Calculated properties

Bi₂Mg (No. 139) by optB86b-vdW -> density 8.65 g/cc, total density of states (TDOS) at EF 0.483 per eV per atom
NaGeS2 (R-3m) by r²SCAN+rVV10 -> shear modulus μ 32 GPa, Young's modulus E 81 GPa
AlScDy₃S₇ (No. 173) by r²SCAN+rVV10 -> ΔHf -2.11 eV/atom
IrCa₃O₆ (No. 148) by r²SCAN with independent particles and HSE06's gap, at 589 nm -> birefringence at 589 nm (if below the direct band gap) 0.155, refractive index n at 589 nm (below the direct band gap) 2.51
ZnBi₃PbLi₃Cl₁₆ (No. 81) by r²SCAN -> pressure coefficient of the mean refractive index 14.15 10⁻³ per GPa, largest stress-optical coefficient 36.86 per TPa, maximum acousto-optic figure of merit M2 for longitudinal waves 12.34 10⁻¹⁵ s³/kg, Brillouin figure (n⁷p²/ρv)_max 294.4 10⁻⁹ m² s/kg
Be4Sb2SiTe3 (I-4m2) by HSE -> computed energy band gap 1.63 eV
Co₂Fe₃ (No. 166) by r²SCAN -> volume 11.4 Å^3/atom
PbBi4Ta2O11Te (Ima2) by r²SCAN -> volume 15.7 Å^3/atom